formula & space group & case & theory & result & measured \\
\hline
Ga3Rh2Hf3 & #189 & - & r²SCAN & real part of the dielectric constant at a wavelength of 633 nm -0.12; absorptive part ε2 of the complex permittivity for 633 nm light 26 & - \\
NbWMo2 & P4/mmm & - & r²SCAN & Nb 4d PDOS per atom integrated over occupied states 4.1; barycentre of the filled part of the Nb 4d band referenced to the Fermi energy -2.36 eV; W 5d PDOS per atom integrated over occupied states 4.8; barycentre of the filled part of the W 5d band referenced to the Fermi energy -2.81 eV; Mo 4d PDOS per atom integrated over occupied states 5.2; barycentre of the filled part of the Mo 4d band referenced to the Fermi energy -2.50 eV & - \\
In2Zn2Ca & #139 & - & r²SCAN & average volume per atom 22.3 Å³ per atom & - \\
AgCeFr2Cl6 & #225 & - & HSE06 & max abs(m) in Ce atomic spheres 0.98 μ_B & - \\
K4BeBi2 & R-3m & - & r²SCAN+rVV10 & dNN(Be–Bi) 2.33 Å; dNN(K–Bi) 3.54 Å; dNN(K–Be) 3.62 Å & - \\
Mn2Sr2O5 & #55 & - & r²SCAN+U shifted to the HSE06 gap & direct absorption edge (α = 1 μm⁻¹) 3.17 eV; calculated absorption edge offset above Eg 0.02 eV; direct absorption edge (α = 10 μm⁻¹) 3.45 eV; direct absorption coefficient at 589 nm 0.00 per μm; ideal solar cell efficiency for a 0.5 μm thick absorber with direct absorption only 3.0 % & - \\
CrKF4 & #63 & - & r²SCAN+U & maximum sphere-projected spin moment 2.37 μ_B; relative energy of the lowest-lying non-altermagnetic spin structure (lowest altermagnet taken as zero) -15 meV per magnetic atom & - \\
Al2Au3Ag2 & #12 & - & r²SCAN & CIELAB lightness L* 84; CIELAB a* -1; CIE b* -4; C* value in CIELAB color space 4 & - \\
Zn6PtIrSr2 & #225 & - & r²SCAN & dNN(Ir–Zn) 2.40 Å; dNN(Pt–Zn) 2.42 Å; dNN(Sr–Zn) 3.40 Å & - \\
ZnTiNb2O8 & P2 & - & r²SCAN & formation energy -2.80 eV/atom & - \\
C40H26K2O8 & #15 & - & r²SCAN+rVV10 & K 3p PDOS per atom integrated over occupied states 6.0; occupied K 3p band centre relative to the VBM -11.86 eV; H 1s PDOS per atom integrated over occupied states 0.7; occupied H 1s band centre relative to the VBM -5.87 eV; C 2p PDOS per atom integrated over occupied states 2.8; occupied C 2p band centre relative to the VBM -4.75 eV & - \\
BiAuZr6 & #200 & 197Au Mössbauer spectrum & r²SCAN & Mössbauer quadrupole splitting of gold 0.00 mm/s & - \\
Na2GeOsO6 & #1 & - & r²SCAN & mh at 20° to [100] 2.6 m0; mh* (9° from b) 10 m0 & - \\
AgCu3Sc4 & #47 & - & r²SCAN & Sc 3d PDOS per atom integrated over occupied states 1.9; barycentre of the filled part of the Sc 3d band referenced to the Fermi energy -1.83 eV; Cu 3d PDOS per atom integrated over occupied states 9.7; barycentre of the filled part of the Cu 3d band referenced to the Fermi energy -3.29 eV; Ag 4d PDOS per atom integrated over occupied states 9.7; barycentre of the filled part of the Ag 4d band referenced to the Fermi energy -5.63 eV & - \\
AlRhY & #189 & - & r²SCAN & Y-4d N(EF) per eV per Y atom 0.72; Rh-4d N(EF) per eV per Rh atom 0.41; Al-3p N(EF) per eV per Al atom 0.59 & - \\
CuLuRbTe3 & #63 & - & r²SCAN+rVV10 & dNN(Cu–Te) 2.59 Å; dNN(Lu–Te) 2.98 Å; dNN(Rb–Te) 3.63 Å & - \\
Zr5Re24 & I-43m & - & r²SCAN & Zr-4d N(EF) per eV per Zr atom 0.52; Re-5d N(EF) per eV per Re atom 0.77 & - \\
Pt6YSb & #123 & - & r²SCAN & Im ε_inter at ħω = 0.5 eV 21; Im ε_inter at ħω = 0.75 eV 28; Im ε_inter at ħω = 1 eV 35; Im ε_inter at ħω = 1.25 eV 37; Im ε_inter at ħω = 1.5 eV 35; Im ε_inter at ħω = 2 eV 28 & - \\
cassiterite (tin dioxide) & - & - & GW (G₀W₀@r²SCAN) & calculated direct gap Eg^dir 3.31 eV; Z(VBM) 0.77; quasiparticle renormalization factor Z at the CBM 0.84; calculated band gap including spin-orbit coupling 3.32 eV; calculated direct gap Eg,dir with spin-orbit coupling included 3.32 eV & band gap = 3.62 eV (rutile, 298 K), band gap = 3.7 eV (rutile, 0 K) \\
AcH2 & Fm-3m & - & r²SCAN & Ac 6d PDOS per atom integrated over occupied states 2.0; barycentre of the filled part of the Ac 6d band referenced to the Fermi energy -2.97 eV; Ac 5f PDOS per atom integrated over occupied states 0.3; barycentre of the filled part of the Ac 5f band referenced to the Fermi energy -3.36 eV; H 1s PDOS per atom integrated over occupied states 1.1; barycentre of the filled part of the H 1s band referenced to the Fermi energy -4.34 eV & - \\
La3Pd2Ga3 & P-62m & - & r²SCAN & width of the photon-energy range with hyperbolic dispersion 0.00 eV; average interband dielectric loss factor ε″ over the 800–2500 nm band 43 & - \\
IrNi3Zr2Si4 & #115 & - & r²SCAN & net magnetization 0.00 μB per atom & - \\
TlRbCsF3 & #11 & - & r²SCAN + spin-orbit coupling & valence-band spin-splitting energy 0.00 meV; k-linear spin-splitting coefficient of the valence band 0.00 eV Å; conduction-band spin splitting 0.00 meV; spin-splitting coefficient α for conduction electrons 0.00 eV Å & - \\
HfCu2TeSeS & #12 & - & HSE06 & calculated direct gap Eg^dir 1.07 eV; calculated band gap including spin-orbit coupling 0.70 eV; calculated direct gap Eg,dir with spin-orbit coupling included 0.99 eV & - \\